Simulation summary

CoMgSi2 [Cmcm], (100) facet, non-spin-polarized by r2SCAN meta-GGA => surface formation energy 1.3 J m-2